First-principles data

Q: What does MACE-MPA-0 (machine-learned potential) give for a neutral O vacancy (site 5 of 5) in a sheet of B2S2O9 (52-atom cell, from the pure elements) (remark: doubtful: the cell isn't fully relaxed)?
A: The formation energy E_f is 1.92 eV.

Q: What does HSE06 give for S_N (site 3 of 4) in ZrHf7N8 (space group P-1) (1 in 16) (remark: doubtful: it includes the strain energy of another functional's geometry)?
A: The energy of substitution is 2.67 eV.

Task: estimate the r2SCAN+SOC result for Na_Nb (5-fold site) in Nb5Ba2O9 (space group P4/mmm) (1 in 10).
Answer: energy of substitution 0.95 eV

Q: What does HISS give for ZnAl (space group P4/nmm)?
A: The calculated E_gap is 0.00 eV.

Task: estimate the HSE06 result for the (11-20) surface of InAsF6 (space group R-3) (7.6 Å film).
Answer: ionisation energy 8.75 eV

Q: What does HISS give for a neutral S vacancy (next to 1 Bi and 2 Sb) in a sheet of Bi2Sb2S3Te3 (20-atom cell)?
A: The E_vac − E_CBM is 4.45 eV.

Task: estimate the BEEF-vdW result for Ca2Nb4Ir3Pt (space group Amm2) (remark: doubtful: the cell and its end members may not have kept one structure).
Answer: E_mix (ref. CaNb2Ir2 and CaNb2Pt2, both I4/mmm) 3.902 meV atom⁻¹

Task: estimate the r2SCAN result for Cu5Co3 (space group P2/m).
Answer: magnetization M 0.66 μ_B/atom

Q: What does rVV10 give for a sheet of TeSe2 (space group C2/m) (4 layers)?
A: The cleaving energy is 0.52 J m⁻².

Task: estimate the PBEsol result for InCu4Ca (space group F-43m).
Answer: near-Fermi-level density of states (DOS, window half-width ≈ 0.4 eV) 0.434 states/eV per atom

Task: estimate the rVV10 result for Na2ZrCl6 (sodium hexachlorozirconate) (space group R-3).
Answer: V/N 25.6 Å³/atom

Q: What does LDA give for RbFeS2 (space group C2/c) (remark: doubtful: it includes the strain energy of another functional's geometry)?
A: The formation energy per atom is -0.91 eV atom⁻¹.